First-principles data

compound & method & remark & hop frequency per pathway for crossing the descending step at 25 °C [s⁻¹] & hop frequency per pathway for crossing the descending step at 100 °C [s⁻¹] & hop frequency per pathway for crossing the descending step at 250 °C [s⁻¹] & hop frequency per pathway for crossing the descending step at 400 °C [s⁻¹] \\
\hline
a single Ru adatom at a B step (with a triangular microfacet) of Hf(0001) & transition-state theory on PBEsol & the same calculation in r2SCAN+rVV10 missed its lab check on barriers; the adatom is metastable, as it's lower once it enters or rearranges the surface & 4e-18 & 3.9e-12 & 2.5e-05 & 0.15 \\